Simulation summary

Within r2SCAN+rVV10 shifted to the HSE06 gap, YLaNBr3 (space group C2/m) is found to have a 589 nm refractive index along an indicatrix axis inclined at 17° to a of 2.09, an index of refraction for b-polarized light (589 nm) of 2.12 and a RI at 589 nm (47° from the c axis) of 2.17.